Simulation summary

crystal & system & functional & remark & standard deviation of the site distribution of vertical levels for the -3 to -2 transition, referenced to the valence band top [eV] \\
\hline
amorphous Al–O (40 at.% Al and 60 at.% O) & $\mathrm{C_{i}}$ & HSE06 hybrid DFT & this method missed its lab check; a learned potential made the glass & 0.51 \\